DFT results

Compound & Space group & System & Functional & Remark & Result \\
\hline
BeCdHg$_{2}$Te$_{4}$ & I$\bar{4}$ & - & DFT (PBEsol) & without LO-TO splitting & highest phonon wavenumber at q = 0 (without LO–TO splitting) 430 1/cm \\
ZrSnPtS6 & P3m1 & +1.5% shear strain between [11-20] and [1-100] & HSE06+D3(BJ) & - & calculated energy gap 1.01 eV \\
Ga$_{2}$NSc$_{6}$ & Fm$\bar{3}$m & (001)-plane biaxial strain: +1%, cell clamped out of plane & DFT (r2SCAN) & - & phonon resistivity ρ$_{ph}$ perpendicular to c at T = 300 K 79.01 μΩ-cm; phonon-limited electrical resistivity ρ$_{c}$ at 300 K 78.86 μΩ-cm; λ$_{e}$-ph 0.489; mean free path of electrons at 300 K 2.623 nm \\
Al$_{4}$Au$_{5}$In & P4/mmm & - & hybrid DFT (HSE06) & - & N(E) within ~0.2 eV of E$_{F}$ 0.288 states/eV per atom \\
BiS$_{2}$Sc$_{3}$Te$_{4}$ & R3m & - & rVV10 & without LO-TO splitting & highest phonon wavenumber at q = 0 (without LO–TO splitting) 258 1/cm \\
Al$_{2}$GaV$_{3}$Zn$_{6}$ & C2/m & 6 GPa & BEEF-vdW & - & mean atomic volume 13.6 Å^3/atom \\
Ga3AlP2Sb2 & Cmm2 & +4.5% uniaxial strain along [001], other dimensions held & hybrid DFT (HSE06) & - & calculated smallest valence-to-conduction band gap at the same k-point 0.754 eV; ΔE vs. the undeformed cell 16.52 meV per atom; σ (uniaxial, tension positive) 4.724 GPa \\
In2AlGaTe4 & C2 & - & DFT (LDA) & - & calculated energy gap 0.00 eV \\
Ru$_{2}$SiZr & Fm$\bar{3}$m & lattice parameters set to TiRu$_{2}$Si values & WC & - & calculated energy gap 0.20 eV \\
As$_{2}$CaMgRb$_{2}$ & P$\bar{4}$m2 & - & N12 & - & polycrystalline shear modulus in the Voigt-Reuss-Hill approximation 14.57 GPa; Young's modulus (Voigt–Reuss–Hill average) 35.92 GPa; C$_{11}$ 50.76 GPa; C$_{12}$ 10.82 GPa; C$_{13}$ 13.19 GPa \\
Al$_{3}$CoTi$_{2}$ & R$\bar{3}$m & 8 GPa & optB88-vdW & - & N(E) within ~0.2 eV of E$_{F}$ 0.986 states/eV per atom \\
cristobalite-type NOP & I2$_{1}$2$_{1}$2$_{1}$ & +2% (010) biaxial strain & WC & - & calculated energy gap 5.12 eV \\
InMgRhTi & F$\bar{4}$3m & - & DFT (PBEsol) & - & mean atomic volume 16.3 Å^3/atom \\
GeMgO$_{2}$S$_{2}$Zn$_{2}$ & Pmm2 & - & DFT (PBEsol) & - & mean atomic volume 18.3 Å^3/atom \\
AlCNbTi & P$\bar{6}$m2 & - & DFT (PBEsol) & - & mean atomic volume 13.9 Å^3/atom \\
Cd$_{2}$GaLiSe$_{4}$ & I$\bar{4}$ & - & PET-OMat-S (machine-learned potential) & - & polycrystalline shear modulus in the Voigt-Reuss-Hill approximation 16.85 GPa; Young's modulus (Voigt–Reuss–Hill average) 44.26 GPa; C$_{11}$ 54.07 GPa; C$_{12}$ 33.82 GPa; C$_{13}$ 31.59 GPa; C$_{33}$ 53.79 GPa \\